Formula; Symmetry; Method; Remark; Energy of mixing from CaSnP2O8 and MgSnP2O8 in the C2/m structure [meV/atom]
monoclinic CaMgO₁₆P₄Sn₂; C2/m; DFT-HSE06; doubtful: it includes the strain energy of another functional's geometry; 19.98